First-principles data

| Compound | Space group | Method | Result |
|---|---|---|---|
| Zr4C2BiAs | P-6m2 | r2SCAN meta-GGA | unscreened plasma energy of the conduction electrons 3.74 eV; minimum principal-axis bare plasma energy ħω_p,min 1.71 eV; lowest plasmon excitation energy 18.51 eV; Q_LSP (−ε′/ε″) at 633 nm 0.14; α_s (opaque sample) 43 %; VLT (10 nm film) 32 % |
| Ta2Zn3Al3 | Pmmm | r2SCAN meta-GGA | unscreened plasma energy of the conduction electrons 5.32 eV; minimum principal-axis bare plasma energy ħω_p,min 5.23 eV; lowest plasmon excitation energy 17.14 eV; α_s (opaque sample) 46 %; VLT (10 nm film) 27 %; width of the hyperbolic region 0.00 eV |
| SrMg9In3 | C2/m | r2SCAN meta-GGA | unscreened plasma energy of the conduction electrons 4.86 eV; minimum principal-axis bare plasma energy ħω_p,min 4.14 eV; lowest plasmon excitation energy 10.95 eV; Q_LSP (−ε′/ε″) at 633 nm 1.1; α_s (opaque sample) 21 %; VLT (10 nm film) 19 % |
| VAu2 | Immm | r2SCAN meta-GGA | unscreened plasma energy of the conduction electrons 2.58 eV; lowest plasmon excitation energy 11.46 eV; α_s (opaque sample) 49 %; VLT (10 nm film) 24 %; average interband ε₂ between 800 and 2500 nm 24 |